Calculated properties

formula  symmetry  system  method  quadrupole coupling constant C_Q(²⁷Al) [MHz]  quadrupole asymmetry parameter  spin-up minus spin-down electron count in the atom's Voronoi cell [electrons]  spin-up minus spin-down s occupation in the atom's PAW sphere [electrons]  p-projected spin magnetization within the atom's PAW sphere [electrons]  d-orbital spin population in the atom's PAW sphere [electrons]
wurtzite AlN  P63mc  B on Al's site next to Sc on Al's site, charge -1, spin 1/2, about C1 symmetry, nucleus: Al with 4 N at 1.82 to 1.90 Å, 3.25 Å from the atom with the most spin  hybrid DFT (HSE06)  -4.54  0.57  0.012  0.006  0.005  0.001